Computed values

With r2SCAN+rVV10, we obtain for the 8-formula-unit CaTiO3 perovskite supercell with 4 Pb substituted for Ca (one SQS realization, zero-stress geometry, s.g. P42mc) (remark: not checked against measurements; functionals give different forms of the perovskite cell; one mode may be slightly unstable) a calculated E_gap of 2.32 eV.
With HSE06, we obtain for C-substituted m-phase ZrO2 (P21/c) with an anion-site C fraction of 3.12% and a compensating O-vacancy fraction of 3.12% (Zr32C2O60 periodic cell, no epitaxial constraint, relaxed lattice) (remark: not checked against measurements) a calculated E_gap (counting any defect levels) of 3.47 eV.
Calculations on CuBiP2S6 monolayer, CuInP2S6 structure type (upward-pointing dipole, relaxed from a polar starting structure) with PBEsol (remark: not checked against measurements) yield a calculated E_gap of 2.04 eV.
With HSE06 on r2SCAN+rVV10 geometries, we obtain for polar orthorhombic ZrO2 (space group Pca2_1) with 6.25% of the cations replaced by Mg and 12.5% by Ta (no applied stress, one quasirandom Zr26Ta4Mg2O64 supercell, lowest-energy route found for polarity inversion of 32 f.u., path unconstrained) a calculated E_gap (at the transition state) of 5.20 eV.
With HSE06 on r2SCAN+rVV10 geometries, we obtain for double-layer WSSe with AbA BcB stacking order and S-terminated outer surfaces (planes S, W, Se, Se, W, S) (under a normal load of 4 GPa, stacking sequence read from the bottom, uppercase = anion) (remark: not checked against measurements) a calculated E_gap of 1.78 eV.
With DD-PBE0 on r2SCAN+rVV10 geometries, we obtain for RP-phase Sr5Ti4O13 co-doped with 2 La and 2 Na at the Sr site per 2 f.u. (stress-free P1 structure, lowest-energy arrangement identified) (remark: not checked against measurements; its symmetry isn't settled) a calculated E_gap of 3.64 eV.
With HSE06 on r2SCAN+rVV10 geometries, we obtain for vacancy-compensated Sn-doped rocksalt ZnO (Sn on 2.08% and vacancies on 2.08% of all cation sites) (fully relaxed, single Zn46SnO48 SQS) (remark: this method missed its lab check) a calculated E_gap (counting any defect levels) of 2.71 eV.
With HSE06 on r2SCAN+rVV10 geometries, we obtain for wurtzite Al0.75Sc0.25N co-doped with Mg (2.08% of cation sites) and Si (2.08% of cation sites) (no applied stress, one quasirandom Al34Sc12SiMgN48 supercell, single-domain homogeneous reversal by way of the h-BN-type structure) a calculated E_gap (at the transition state) of 3.22 eV.